Calculated properties

Q: What does r²SCAN+rVV10 give for K3BN2 (space group P42/mnm)?
A: The formation enthalpy is -0.56 eV atom⁻¹.

Task: estimate the PBEsol result for RbAc2CuSeS3 (space group Cmcm).
Answer: formation enthalpy -1.64 eV atom⁻¹

Q: What does r2SCAN give for Lu2ZrF10 (space group P21)?
A: The formation enthalpy is -4.21 eV atom⁻¹.

Q: What does r²SCAN+D4 give for As<sub>2</sub>SO<sub>6</sub> (space group C2)?
A: The formation enthalpy is -1.30 eV atom⁻¹.
As measured, As2SO6 (phase not stated) has a formation enthalpy of -1.3754 eV/atom (298.15 K).